DFT results

N12-SX predicts that LiScHf2O6 (space group R3) (on the lattice of LiScPb2O6) (remark: doubtful) has a hole mass (harmonic mean over directions) of 3.081 m_e.
r²SCAN+D3(BJ) predicts that Se1 Te1 Ti1 (space group P2_1/m, monoclinic) has a density of states within about 0.2 eV of the Fermi level of 0.317 states/eV per atom.
PBEsol+DMFT predicts that BaCaCo2Si2 (space group P4mm) has a calculated band gap of 0.00 eV.
PET-OMat-S (machine-learned potential) gives Al2 Fe2 Pd1 Rh1 Ti2 (space group P-4m2, tetragonal) (remark: without LO-TO splitting) a highest zone-center phonon frequency of 390 cm-1.
DFT-LDA gives Li1 Na2 Sb1 Se4 (space group I-4, tetragonal) a calculated band gap of 1.12 eV.
r²SCAN gives Hf2 In2 O7 (space group C2/m, monoclinic) a mean distance from the In site to its 6 nearest neighbours of 2.214 Å.
LAK gives Al3 Ga1 In1 O8 (space group Cm, monoclinic) (remark: doubtful: it includes the strain energy of another functional's geometry) a formation energy of -2.59 eV/atom.
GGA-PBEsol predicts that Li1 Na1 Nb2 S4 (space group P-3m1, trigonal) has a bulk modulus of 87 GPa.
r²SCAN gives Mn2Ga2Si (space group P-3m1) (-1% biaxial strain in the (0001) plane) a net magnetic moment of 0.94 μB/atom.
r²SCAN+rVV10 gives Ge1 Se3 Sn1 (space group P-31m, trigonal) a volume of 26.0 Å³/atom.
HSE predicts that Hg2 Mg1 S2 Se1 (space group Cmc2_1, orthorhombic) has a formation energy of -0.65 eV/atom.
r²SCAN predicts that Ba1 O8 Sr5 Zr1 (space group Immm, orthorhombic) has a volume of 18.1 Å³/atom.
GGA-PBEsol predicts that MgAgAlSe3 (space group Cm) (-3% uniaxial strain along [010], other dimensions held) has a hole mass (harmonic mean over directions) of 0.834 m_e, an energy relative to the unstrained cell of 5.913 meV/atom and a uniaxial stress, positive in tension of -2.492 GPa.
DFT-LDA gives Kr (space group P6_3/mmc, hexagonal) (at 8 GPa) a calculated band gap of 7.48 eV. Experimentally, Kr (solid, Fm-3m) at ambient pressure has a band gap of 11.7 eV.
AM05 gives Lu2 Nb1 O8 V1 (space group I-4m2, tetragonal) (remark: doubtful: it includes the strain energy of another functional's geometry) a formation energy of -3.04 eV/atom.
CAM-B3LYP predicts that Se (space group C222_1, orthorhombic) (+0.5% [100] uniaxial strain) has a calculated band gap of 4.36 eV. In the lab, unstrained Se (trigonal) shows a band gap of 1.8 eV (300 K, direct).